First-principles data

CoB in I41/amd, (110) surface, 5.2 Å film / SOGGA / work function: 5.3 eV
Sr2OsRhO6 in R-3 / r2SCAN / lattice parameter a: 5.662 Å / c lattice constant: 13.36 Å / theoretical density: 7.582 g/cm3 / avg. NN distance rNN: 2.080 Å / average bond length from Sr to its 9 closest atoms: 2.679 Å
IrIn5 in I4/mcm / PBEsol / formation energy from the elements: -0.1 eV/atom
Fe3Ni8 in C2/m, (001) surface, 8.6 Å film / HSE06 (remark: doubtful: the cells may be in different spin or electronic states, so their differences needn't come from the stated change) / total magnetic moment per atom: 1.6 μB per atom
CuV2F12 in P-1 / rVV10 / volume: 13 Å³/atom
Ag2MnSiS4 in I-42m / PBEsol / hole conductivity effective mass (directional harmonic mean): 1.139 m0 / polycrystalline shear modulus in the Voigt-Reuss-Hill approximation: 17.65 GPa / Hill-averaged Young's modulus: 48.89 GPa / c11: 84.76 GPa / c12: 63.23 GPa / c13: 62.15 GPa
Hf8C3N3 in P-1, neutral hafnium vacancy (VHf) (site 2 of 5), 28-site supercell / PBEsol / mean density of states in a window of roughly ±0.4 eV centred on EF: 0.374 states/eV per atom
LaInAl in P-6m2 / PBEsol / incompressibility: 63 GPa